{"formula": "Ge(111):H", "case": "reaction GeH3SiH3(g) + H* → SiH3* + GeH4(g) (exchange with a surface group; the two bonds swap partners) at a surface Ge atom, lateral cell area of 1.25 nm²", "xc": "r2SCAN+rVV10", "Si-Ge distance at the transition state (a bond that the reaction forms) [Å]": 2.86, "Ge-H distance at the transition state (a bond that the reaction forms) [Å]": 1.92, "Si-Ge distance at the transition state (a bond that the reaction breaks) [Å]": 2.75, "Ge-H distance at the transition state (a bond that the reaction breaks) [Å]": 2.20, "lower bound on the transition state's imaginary frequency [cm-1]": 970}